r²SCAN run on TlAuSe (Pmma) finished: E_form = -0.33 eV per atom
r²SCAN+rVV10 run on Bi3In4Na (#164) finished: density = 6.61 g cm⁻³, formation energy ΔEcp relative to the most competing phases = 60 meV atom⁻¹, cohesive energy of the solid = 2.49 eV per atom, DOS at EF = 0.22 per eV per atom
HSE run on CdHg4Pd4Te (#115) finished: calculated Eg = 0.00 eV
r²SCAN+U run on AuHfTiO5 (P21/c) finished: E_form = -2.69 eV per atom
r²SCAN+rVV10 run on CO2Si2 (#4) finished: E_form = -1.89 eV per atom
r²SCAN+rVV10 run on As2Se3 (#12), (101) face finished: surface formation energy = 0.25 J/m^2
r²SCAN run on ZrAu2Al2 (C2/m) finished: density = 10.24 g cm⁻³, formation energy ΔEcp relative to the most competing phases = 1 meV atom⁻¹, cohesive energy of the solid = 4.54 eV per atom, DOS at EF = 0.33 per eV per atom
r²SCAN+U run on MgCd2FeSn2O8 (C2/m) (remark: the magnetic order is undecided) finished: net magnetic moment μ = 0.00 μB/atom